DFT results

Calculations on layered hexagonal (held flat) Al0.75Sc0.25N with B on 8.33% of the cation sites (clamped to the wurtzite phase's (0001) plane at +1% biaxial strain, one quasi-random Al32Sc12B4N48 cell) with HSE06 on r2SCAN+rVV10 geometries (remark: this method missed its lab check) yield a theoretical electronic band gap (counting any defect levels) of 2.90 eV.

With r2SCAN+rVV10, we obtain for the reaction O-H* + AlMe2(OiPr) → O-AlMe(OiPr)* + CH4 (first ligand exchange) on hydroxylated monoclinic HfO2(001), with 7.6 bridging OH per nm² (computational cell spanning 1.06 nm^2) a change in zero-point energy from the adsorbed initial state to the transition state of -0.09 eV, a ΔZPE (separated reactants → transition state) of -0.04 eV, a zero-point correction to the adsorption energy of the unreacted molecule of 0.05 eV and a change in zero-point energy from isolated reactants to isolated products of 0.03 eV.

With r2SCAN+rVV10, we obtain for wurtzite AlN doped with 33.3% In on the cation sites ((0001) film, -2% biaxial strain, one Al32In16N48 SQS) an effective number of nearest neighbors of Al of 4.0, an average bond length of Al of 1.890 Å, an effective number of nearest neighbors of In of 4.0, an average bond length of In of 2.109 Å, an effective number of nearest neighbors of N of 3.7 and an average bond length of N of 1.932 Å.

With optB88-vdW//rev-vdW-DF2, we obtain for the surface reaction CHNH2_ads → NH2_ads + CH_ads over Cu(111) (remark: not checked against measurements) a ΔE of reaction with adsorbates at infinite separation of 0.48 eV.

With r2SCAN+rVV10, we obtain for Ce-substituted Hf0.5Zr0.5O2 (monoclinic, P21/c) with a Ce cation fraction of 6.25% (coherent with the (111) plane of the polar phase at +3% biaxial strain, in its own most stable orientation, one SQS supercell (Hf15Zr15Ce2O64)) (remark: not checked against measurements) an energy relative to the polar orthorhombic Pca2_1 film of -41.3 meV per formula unit.

With transition-state theory on r2SCAN+rVV10, we obtain for the reaction HfCl4 → HfCl4* (between the inhibitors) at a full inhibitor layer of butanal (bound by butanal → C4H7O* + ½ H2; 3.8 per nm²) on bare Ru(0001) (1.57 nm² cell, gas at 10 Pa) (remark: not checked against measurements; from a constrained structure, not a true saddle; the inhibitors move aside, over an unknown barrier; the top may be a constrained point on the way into the layer; with estimated vibrations) an Arrhenius activation energy at 250 °C, relative to the adsorbed state of 0.22 eV, a lg(A/s⁻¹) for the forward reaction of the adsorbed reactant, T = 250 °C of 12.1, a lg(k/s⁻¹) for the reaction starting from the adsorbed state, 250 °C of 9.9, a common logarithm of the rate coefficient for the reverse process (per second) at 250 °C of -10.1 and a log10 of the reaction probability per surface collision at 250 °C of -3.0.

Calculations on the second transition state in the aqueous oxidation of the Ge-Si bond of GeH2(SiH3)-SiH3 (a cluster model of SiGe) by H2O2 with NH3 (3 further explicit waters, etchant at 1 mol/L, its parts already together, multistep oxidation; at this point: Ge-Si breaks) with ωB97M-V/SMD//B3LYP-D4 yield a Ge-Si Wiberg bond order (bond to the leaving group) of 0.31, a central Ge atomic charge (IAO) of -0.33 e and a charge of the departing Si atom in the intrinsic atomic orbital basis of 0.87 e.

With B2GP-PLYP-D3(BJ)//ωB97X-D3(BJ), we obtain for the gas-phase ion-pair formation e⁻ + WSCl4 → WSCl3⁺ + Cl⁻ + e⁻ (remark: not checked against measurements) a minimum energy thermochemically required for the reaction at 0 K of 7.05 eV.

With RPBE//rev-vdW-DF2, we obtain for the reaction Al(iPr-amd)(C2H5)2* → Al(iPr-amd)(C2H5)* + C2H5* on Al/Co-terminated CoAl(110) (iPr-amd: N,N'-diisopropylacetamidinate) (remark: the saddle has no imaginary mode on a rigid slab) an apparent activation energy relative to the gas-phase reactant of 1.71 eV.

With ωB97M-V//ωB97X-D3(BJ), we obtain for removal of one neutral chlorine atom from gaseous Mo(O)HCl⁻ to leave Mo(O)H⁻ (remark: not checked against measurements; a ground state's spin is unsure) a 0 K dissociation energy of 5.28 eV.

With r2SCAN meta-GGA, we obtain for aluminium arsenide (F-43m) (sheared along [1-10] on (111), cell otherwise free to relax) a strain energy at 21% shear strain of 105.2 meV per atom, a strain energy at 24.5% shear strain of 139.1 meV per atom, a strain energy at 28% shear strain of 176.2 meV per atom, a strain energy at 31.5% shear strain of 215.3 meV per atom, a strain energy at 35% shear strain of 255.4 meV per atom and a strain energy at 38.5% shear strain of 294.7 meV per atom.

With transition-state theory on optB88-vdW//r2SCAN+rVV10, we obtain for the reaction HfCpCl3 → Hf(C5H5)Cl2* + Cl* (HfCpCl3 = trichloro(cyclopentadienyl)hafnium) at a full inhibitor layer of acetylacetone (enol) (bound by Hacac → C5H7O2* + ½ H2; 2.7 per nm²), less one molecule per cell, on clean W(110) (cell footprint 1.48 nm², gas pressure set to 10 Pa) (remark: not checked against measurements; the product can fall back, so it assumes a further step that takes 1 s; with estimated vibrations) a log10 of the net turnover frequency in s⁻¹ at 150 °C, neglecting competing reactions of -2.2, a log10 of the net turnover frequency in s⁻¹ at 250 °C, neglecting competing reactions of -1.8 and a log10 of the net turnover frequency in s⁻¹ at 350 °C, neglecting competing reactions of -1.5.